Calculated properties

We ran HSE06 hybrid DFT on the (100) surface of BeZnS2 (Pna21) (12.4 Å film) and found that its surface energy σ is 0.49 J/m^2.
We ran DFT (PBEsol) on orthorhombic Ru3B(1 1 0) (Cmcm) (film 10.6 angstroms in thickness) and found that its surface energy σ is 3.76 J/m^2.
When monoclinic Mo8Ti(1 0 0) (C2/m) (film 6.0 angstroms in thickness) is calculated with HSE06 hybrid DFT (remark: doubtful: it includes the strain energy of another functional's geometry), the surface energy σ is 3.52 J/m^2.
When the (100) surface of Ag2Al2SSe3 (C2) (5.4 Å film) is calculated with DFT (PBEsol), the surface energy σ is 0.80 J/m^2.
We ran r2SCAN meta-GGA on monoclinic PdBaO3(0 1 0) (C2/m) (film 8.4 angstroms in thickness) and found that its surface energy σ is 0.83 J/m^2.
When chalcopyrite CuBSe2(1 1 0) (film 3.7 angstroms in thickness) is calculated with r2SCAN+D3(BJ)-ATM, the surface energy σ is 0.34 J/m^2.
We ran DFT (PBEsol) on monoclinic AgCsS3(0 1 0) (C2/c) (film 12.9 angstroms in thickness) and found that its surface energy σ is 0.21 J/m^2.
We ran DFT (PBEsol) on orthorhombic PdK2F3Br(0 1 0) (Amm2) (film 14.8 angstroms in thickness) and found that its surface energy σ is 0.38 J/m^2.
When monoclinic Zn2Hg2STe3(0 1 0) (Cm) (film 8.7 angstroms in thickness) is calculated with SevenNet-l3i5 (machine-learned potential), the surface energy σ is 0.10 J/m^2.
When tetragonal Al4Mo2Sc(1 0 1) (I4/mmm) (film 12.3 angstroms in thickness) is calculated with SG4 (remark: doubtful: it includes the strain energy of another functional's geometry), the surface energy σ is 2.04 J/m^2.
When the (100) surface of Co4PtNi8 (C2/m) (11.7 Å film) is calculated with HSE12s (remark: doubtful: it includes the strain energy of another functional's geometry), the surface energy σ is 0.71 J/m^2.
When orthorhombic In2Y3La(1 1 0) (Pmc21) (film 9.3 angstroms in thickness) is calculated with HSE12 (remark: doubtful: it includes the strain energy of another functional's geometry), the surface energy σ is 1.05 J/m^2.
We ran r2SCAN meta-GGA on tetragonal AlMo(1 0 0) (P4/nmm) (film 4.8 angstroms in thickness) and found that its surface energy σ is 2.77 J/m^2.
When tetragonal Ir2V(1 0 1) (I41/amd) (film 11.2 angstroms in thickness) is calculated with DFT-LDA (remark: doubtful: it includes the strain energy of another functional's geometry), the surface energy σ is 3.91 J/m^2.
When the (100) surface of NiAgZn4 (C2/m) (12.9 Å film) is calculated with HSE06 hybrid DFT (remark: doubtful: it includes the strain energy of another functional's geometry), the surface energy σ is 0.90 J/m^2.
We ran r2SCAN meta-GGA on tetragonal InPt2Hf2Sb(1 1 0) (I-42d) (film 6.7 angstroms in thickness) and found that its surface energy σ is 1.85 J/m^2.
When orthorhombic YLaO3(0 0 1) (Pnma) (film 11.7 angstroms in thickness) is calculated with r2SCAN meta-GGA, the surface energy σ is 1.23 J/m^2.
When the (110) surface of MoPt3 (Pmmm) (4.5 Å film) is calculated with DFT (PBEsol), the surface energy σ is 2.02 J/m^2.
When monoclinic PtSTe(0 0 1) (P21/m) (film 13.4 angstroms in thickness) is calculated with DFT (PBEsol), the surface energy σ is 0.90 J/m^2.
We ran r2SCAN+D3(BJ)-ATM+SOC on tetragonal SnMg2SrSi(1 0 0) (I4mm) (film 4.6 angstroms in thickness) and found that its surface energy σ is 0.93 J/m^2.
When the (10-10) surface of Mg3RuPd2Sn3 (P-62m) (19.7 Å film) is calculated with vdW-DF2 (remark: doubtful: it includes the strain energy of another functional's geometry), the surface energy σ is 0.60 J/m^2.
When monoclinic PdCo4Mn(1 1 0) (P2/m) (film 8.9 angstroms in thickness) is calculated with HSE06 hybrid DFT (remark: doubtful: it includes the strain energy of another functional's geometry), the surface energy σ is 1.48 J/m^2.
We ran PET-OMAD-S (machine-learned potential) on tetragonal AlZr4As(1 0 1) (P4/mcc) (film 8.4 angstroms in thickness) and found that its surface energy σ is 1.71 J/m^2.
We ran DFT (PBEsol) on monoclinic Zn4PdPt(1 1 0) (C2/m) (film 13.4 angstroms in thickness) and found that its surface energy σ is 1.42 J/m^2.